Computed values

When the recoil ejection of Cl from the surface of initially bare TiN(111), ending in Ti, then modified (N replaced by 3 Cl: 3.2 per nm²) (T = 0 K, cell area A = 0.93 nm², E_recoil = 5.047 eV, outward and ⊥ surface, outermost Cl bound to 3 substrate Ti atoms, single trajectory) is calculated with r2SCAN molecular dynamics, the instantaneous restoring force experienced by Cl at time 107.48 fs is 0.38 eV/Å.